Computed values

formula  symmetry  functional  result
Mn$_2$GaB$_2$  Cmmm, No. 65  DFT (r2SCAN)  lightness in the CIE L*a*b* color space 74; redness (a*) -3; yellowness (b*) 3; colour coordinate C* (CIELAB) 4
Rb3Mg2US6  C2/m  r2SCAN+rVV10 shifted to the HSE06 gap  RI (λ = 589 nm, ⊥ ab plane) 2.15; RI at 589 nm (along a) 2.25; refractive index n$_b$ at 589 nm 2.25
Sc$_3$Cu$_2$Zn$_9$  Immm, No. 71  DFT (r2SCAN)  intraband plasma frequency 4.64 eV; √⟨v_F²⟩ 5.13 ×10⁵ m/s; ρλ 12.7 ×10⁻¹⁶ Ω m²; lowest plasma frequency ω$_p$ 4.07 eV; highest plasma frequency ω$_p$ in any direction 4.92 eV; ρλ along the most favorable axis 11.1 ×10⁻¹⁶ Ω m²
MnCo$_2$Pt$_8$  C2/m, No. 12  DFT (r2SCAN)  total DOS at the Fermi energy calculated with SOC 0.77 per eV per atom; cohesive energy including spin-orbit coupling 5.09 eV per atom
KSn$_2$Cl$_5$  I4/mcm, No. 140  r2SCAN+rVV10  modulus of rigidity (G) 11.1 GPa; E-modulus 27.7 GPa; Poisson coefficient 0.25; theoretical density 3.50 g/cm³; incompressibility K 17.7 GPa; universal anisotropic index 0.24
ZrNi$_6$Si$_4$  P-6m2, No. 187  DFT (r2SCAN)  enthalpy of formation -0.67 eV per atom
Sr$_4$BiTe$_2$Br  I4/mmm, No. 139  r2SCAN+rVV10  number of electrons in occupied 6s states per Bi atom 1.8; mean energy of the filled bismuth 6s states measured from the valence band edge -9.36 eV; number of electrons in occupied 6p states per Bi atom 5.0; mean energy of the filled bismuth 6p states measured from the valence band edge -0.64 eV; number of electrons in occupied 5s states per Te atom 1.8; mean energy of the filled tellurium 5s states measured from the valence band edge -10.66 eV
Pu$_2$HCl$_8$  P-1, No. 2  r2SCAN+U  volume magnetization μ$_{0M}$ 0.35 T
Tl$_2$PdCl$_4$  P4/mmm, No. 123  r2SCAN+rVV10 shifted to the HSE06 gap  calculated absorption threshold measured from the band-gap energy 1.97 eV; direct absorption onset at α = 10 μm⁻¹ 4.44 eV; absorption coefficient at 589 nm from direct transitions 0.00 per μm; ideal solar cell efficiency for a 0.5 μm thick absorber with direct absorption only 0.9 %
Sr$_2$Pd$_3$AuAs$_4$  P-4m2, No. 115  DFT (r2SCAN)  imaginary part of the dielectric constant due to interband transitions at 3 eV 5.6; imaginary part of the dielectric constant due to interband transitions at 5 eV 7.0
Y$_2$Pd$_3$PtAl$_4$  P-4m2, No. 115  DFT (r2SCAN)  width of the hyperbolic region 0.00 eV; absorptive part ε$_2$ of the interband dielectric function averaged from 800 to 2500 nm 32
Zr$_2$NiRh  Amm2, No. 38  DFT (r2SCAN)  absorption cross section per unit volume of a small sphere in water from 400 to 700 nm 13 μm²/μm³; absorption cross section per unit volume of a small sphere in water from 700 to 1350 nm 4.8 μm²/μm³
Rb$_2$GeTe$_3$O$_{12}$  R-3m, No. 166  hybrid DFT (HSE06)  calculated energy gap 2.58 eV
TaP$_3$  Imm2, No. 44  DFT (r2SCAN)  5d-projected local density of states at the Fermi level per eV per tantalum atom 0.20; 3p-projected local density of states at the Fermi level per eV per phosphorus atom 0.041
ScNb$_2$Zn$_6$  P6/mmm, No. 191  DFT (r2SCAN)  volume magnetization μ$_{0M}$ 0.041 T; electron spin polarisation at ε$_F$ -4 %
Mn$_2$CoSi  I4/mmm, No. 139  DFT (r2SCAN)  absorptive part ε$_2$ of the interband dielectric function averaged from 800 to 2500 nm 21